Simulation summary

A substitutional Te impurity at the O site (TeO) in monoclinic hafnium oxide (on the O site with 3 Hf neighbours at a mean 2.08 Å, net spin 1 μB at charge +3 and 0 μB at charge +2, in a metastable form at charge +3) was studied in r2SCAN (remark: it has rearranged away from the named sites; one charge is never the lowest (negative U)), where its generalised configuration coordinate offset ΔQ between the +3 and +2 charge states equals 2.34 amu^½ Å and its maximum displacement of any atom between the q = +3 and q = +2 geometries equals 0.23 Å.

Within RPBE//rev-vdW-DF2, AlI3/Al3Sc(111) with mixed Al/Sc termination (remark: the same calculation in rev-vdW-DF2 missed its lab check on binding energies) is found to have an adsorption Gibbs free energy ΔG_ads(T, p) at T = 200 °C and p = 10 Pa, harmonic approximation of 0.03 eV, an adsorption Gibbs free energy ΔG_ads(T, p) at T = 300 °C and p = 10 Pa, harmonic approximation of 0.29 eV and an adsorption Gibbs free energy ΔG_ads(T, p) at T = 400 °C and p = 10 Pa, harmonic approximation of 0.55 eV.

Within r2SCAN+rVV10, antipolar orthorhombic (Pbca) HfO2 with Zr on 75% of the cation sites, with the dopants filling adjacent cation planes in turn, normal to the polar phase's a axis (stress-free, Zr24Hf8O64 cell) is found to have a pseudocubic lattice parameter, shortest axis of 5.022 Å, an intermediate edge length of the pseudocubic cell of 5.074 Å and a length of the longest pseudocubic cell edge of 5.250 Å.

Within RPBE-D3//r2SCAN+rVV10, NH2 on the fully Si–H terminated Si(110) surface (coverage 0.80 per nm², reacted: NH3 (with H from the surface, on Si)) (remark: not checked against measurements; electrons probably enter the slab's conduction band, so it's sensitive to the cell and method; other products may be lower) is found to have an energy change on reactive adsorption of the gas-phase molecule (negative if exothermic) of -1.61 eV.

Within r2SCAN+rVV10, the removal of one surface atom as ZnCl2(g) on rearranged OH-terminated amorphous InGaZnO4 after adsorption of 3.4 HCl/nm² (1.16 nm² cell) (remark: not checked against measurements; a rebuilt layer, which a real surface needn't reach; an upper bound; one patch of a glass that a learned potential made) is found to have a removal energy at the easiest site found, with any ligands taken from the surface of 2.54 eV.

Within PBE0-D3(BJ)//ωB97X-D3(BJ), the gas-phase abstraction Mo(PhEt)2 + OH → Mo(cyclo[C(CHCH3)CHCHCHCHCH])(PhEt) + H2O (PhEt: ethylbenzene) (remark: the same calculation in ωB97M-V missed its lab check on activation energies) is found to have a H(TS) − H(separated reactants) at 298 K on the doublet (S = 1/2) surface of -101.0 kJ/mol.

HF adsorbed on unsupported graphene (coverage 0.77 per nm², intact) was studied in RPA@PBEsol//r2SCAN+rVV10 (remark: not checked against measurements), where its binding energy to the surface (negative if bound) equals -0.07 eV.

Within transition-state theory on r2SCAN+rVV10, the reaction Ru(dmbd)(CO)3 → Ru(dmbd)(CO)2* + CO* (Ru(dmbd)(CO)3 = tricarbonyl(2,3-dimethylbutadiene)ruthenium) at a full inhibitor layer of acetylacetone (enol) (bound by Hacac → C5H7O2* + ½ H2; 3.4 per nm²), less one molecule per cell, on pristine TiN(100) (1.78 nm² cell, gas at 10 Pa) (remark: not checked against measurements; its electronic state is in doubt; with estimated vibrations) is found to have an Arrhenius activation energy of the reaction from the adsorbed state at 250 °C of 1.01 eV, a log₁₀ of the Arrhenius prefactor for the surface reaction starting from the adsorbed state, in s⁻¹, at 250 °C of 11.8, a log k (base 10, k in s⁻¹) for the surface reaction from the adsorbed state at 250 °C of 2.0 and a log10 of the site-normalized forward reaction rate in s⁻¹ at 250 °C, treating the reaction as irreversible of -8.8.